- amorphous Ta68B32: r²SCAN (remark: a learned potential made the glass; not converged) Seebeck coefficient S at 300 K 1.6 μV K⁻¹
- Zr-Be-Ti-Cu-Ni metallic glass (23 at.% Be, 14 at.% Ti, 12 at.% Cu and 10 at.% Ni, balance Zr): r²SCAN (remark: a learned potential made the glass; not converged) Seebeck coefficient S at 300 K 2.3 μV K⁻¹
- a-Ni-N-Si-W (22 at.% N, 9 at.% Si and 9 at.% W, balance Ni): r²SCAN (remark: a learned potential made the glass; not converged) Seebeck coefficient S at 300 K 3.0 μV K⁻¹
- Zr-W-Al metallic glass (28 at.% W and 5 at.% Al, balance Zr): r²SCAN (remark: a learned potential made the glass; some cells are partly ordered; not converged) Seebeck coefficient S at 300 K 2.1 μV K⁻¹